formula, symmetry, case, method, remark, result
4H-SiC, P63mc, "La on C's site, 4H polytype, hexagonal (h) C site, charge -1, La relaxed off the site, no free-carrier scattering, averaged over directions", PBEsol (partly with r2SCAN force constants) + T-matrix and Boltzmann transport, "the same calculation in r2SCAN missed its lab check on dopants that give free carriers; the defect's scattering is probably a little low; from a small supercell, whose images affect the defect strongly", threshold defect concentration (lowering the lattice thermal conductivity at 300 K by 10%) 9.1e+17 cm⁻³; threshold defect concentration (lowering the lattice thermal conductivity at 300 K by 50%) 1.9e+19 cm⁻³
ZnInGaO4, R3m, "substitutional Mg impurity at the Zn site, ordered model, neutral, averaged over directions", HSE06 (partly with r2SCAN force constants) + T-matrix and Boltzmann transport, "the same calculation in r2SCAN missed its lab check; the real, disordered material conducts heat much less well", threshold defect concentration (lowering the lattice thermal conductivity at 300 K by 10%) 2.2e+20 cm⁻³
C, Fd-3m, "substitutional N atom, charge -1, no free-carrier scattering", r2SCAN + T-matrix and Boltzmann transport, this method missed its lab check on dopants that give free carriers, threshold defect concentration (lowering the lattice thermal conductivity at 300 K by 10%) 3.4e+18 cm⁻³; threshold defect concentration (lowering the lattice thermal conductivity at 300 K by 50%) 5.3e+19 cm⁻³
bixbyite In2O3, Ia-3, "Li at an interstitial site, charge +1, no free-carrier scattering", r2SCAN + T-matrix and Boltzmann transport, this method missed its lab check on dopants that give free carriers; the defect's scattering is probably a little low, threshold defect concentration (lowering the lattice thermal conductivity at 300 K by 10%) 1.8e+20 cm⁻³
GaAs, -, "substitutional Ta impurity at the Ga site, neutral, 2 unpaired electrons", r2SCAN + T-matrix and Boltzmann transport, this method missed its lab check; leaves out scattering by the defect's spin or reorientation, threshold defect concentration (lowering the lattice thermal conductivity at 300 K by 10%) 1.1e+19 cm⁻³; threshold defect concentration (lowering the lattice thermal conductivity at 300 K by 50%) 1.9e+20 cm⁻³